First-principles data

When amorphous 78ZrO$_2$–22MgO (mol%) is calculated with r2SCAN meta-GGA (remark: a learned potential made the glass), the low-frequency dielectric constant is 22.9.
When amorphous 60TiO$_2$–40ZrO$_2$ (mol%) is calculated with r2SCAN meta-GGA (remark: a learned potential made the glass), the low-frequency dielectric constant is 28.6.
We ran r2SCAN meta-GGA on amorphous 32.8MgO–32.8ZnO–25.1SnO$_2$–9.3In$_2$O$_3$ (mol%) (remark: a learned potential made the glass) and found that its low-frequency dielectric constant is 14.0.
We ran r2SCAN meta-GGA on amorphous 49.3In$_2$O$_3$-28.4ZnO-22.4SnO$_2$ (mol%) (remark: a learned potential made the glass) and found that its low-frequency dielectric constant is 14.9.
When amorphous 49ZnO–39SnO$_2$–12ZrO$_2$ (mol%) is calculated with r2SCAN meta-GGA (remark: a learned potential made the glass), the low-frequency dielectric constant is 16.6.
We ran r2SCAN meta-GGA on amorphous 80Al$_2$O$_3$–20Li$_2$O (mol%) (remark: a learned potential made the glass) and found that its low-frequency dielectric constant is 7.74.
We ran r2SCAN meta-GGA on amorphous 62.6In$_2$O$_3$–21.1ZnO–16.3GeO$_2$ (mol%) (remark: a learned potential made the glass) and found that its low-frequency dielectric constant is 15.8.
When amorphous 39Al$_2$O$_3$–41.2SiO$_2$–8.1Li$_2$O–11.8SrO (mol%) is calculated with r2SCAN meta-GGA (remark: a learned potential made the glass), the low-frequency dielectric constant is 7.03.